{"compound": "4H-SiC", "space_group": "P63mc", "system": "Ca on Si's site, 4H polytype, charge -1, spin 1/2, on the quasi-cubic site of Si, about Cs symmetry, nucleus: C with 4 Si at 1.87 to 1.89 Å, 2.91 Å from the atom with the most spin, mean of 2 alike", "method": "r²SCAN on HSE06 geometries", "net unpaired spin inside the atomic Voronoi polyhedron [electrons]": 0.011}
{"compound": "monoclinic hafnia", "system": "Cu–Ba complex (Cu_i–Ba_Hf), charge 0, spin 1/2, about C1 symmetry, nucleus: Hf with 7 O at 2.05 to 2.30 Å, 3.8 Å from the atom with the most spin", "method": "DD-PBE0 on HSE06 geometries", "net unpaired spin inside the atomic Voronoi polyhedron [electrons]": 0.004}
{"compound": "diamond cubic silicon", "system": "Co at an interstitial site (Co_i), charge 0, spin 1/2, about D3d symmetry, nucleus: Si with 4 Si at 2.36 Å, 5.88 Å from the atom with the most spin, mean of 2 alike", "method": "HSE06 hybrid DFT", "remark": "not HSE06's ground state", "net unpaired spin inside the atomic Voronoi polyhedron [electrons]": 0.002, "p-orbital spin population in the atom's PAW sphere [electrons]": 0.001}
{"compound": "HfZrO4 (HZO)", "space_group": "Pc", "system": "F–Al complex (F_O–Al_Zr), polar orthorhombic phase, Hf and Zr in alternate (001) planes, charge -1, spin 1/2, on the O site with 1 Hf and 2 Zr at a mean 2.11 Å, about C1 symmetry, nucleus: Zr with 7 O at 2.06 to 2.29 Å, 3.49 Å from the atom with the most spin", "method": "PBEsol on HSE06 geometries", "net unpaired spin inside the atomic Voronoi polyhedron [electrons]": 0.084}